Simulation summary

| Formula | Space group | Theory | Result |
|---|---|---|---|
| Ca<sub>2</sub>Sr<sub>2</sub>Li<sub>2</sub>Ge<sub>2</sub>Te<sub>4</sub>Se<sub>3</sub> | No. 8 | r2SCAN, of the electrons alone, at long wavelengths | birefringence δ 0.730; index of refraction (n) 3.001 |
| MgH<sub>2</sub> (magnesium hydride) | No. 164 | r2SCAN+rVV10 | shear elastic modulus 19 GPa; Young's modulus 46 GPa |